Simulation summary

| Crystal | Space group | Functional | Enthalpy of formation [eV per atom] |
|---|---|---|---|
| BaTaNbO6 | Pmc21, no. 26 | DFT-PBEsol | -3.00 |
| Ba2CuRhN2 | C2/c, no. 15 | DFT-r2SCAN | -0.43 |